DFT results

the gas-phase reaction Ru(chd)(CO)2 + Si(CH3)(OSiH3)3 → Ru(Si(OSiH3)3)(CH3)(chd)(CO)2, second reactant: a molecular model of a methyl; surface modeled: a low-k organosilicate; chd: 1,3-cyclohexadiene | ωB97X-D3(BJ) | Hirshfeld atomic charge q(Ru) in the product 0.28 e
gas-phase oxidative addition Ru(Me-amd)2(CO) + SiH4 → RuH(Me-amd)2(SiH3)(CO), Me-amd: N,N'-dimethylacetamidinate | ωB97X-D3(BJ) (remark: a species has a lower, rearranged form; the bond is only partly broken in the product) | Hirshfeld atomic charge q(Ru) in the product 0.39 e